compound	case	theory	remark	+6/+5 CTL referenced to the VBM of amorphous InGa3Zn2O8 [eV]
oxygen-vacancy–sulfur complex near the interface of an amorphous HfO2 film on amorphous InGa3Zn2O8	0.7 Å into the amorphous InGa3Zn2O8 from interface 1	HSE06	one site in one model; one charge is only metastable; the glass itself may hold the carrier; includes a wider rearrangement of the stack; an unsure charge correction; this method missed its lab check	3.64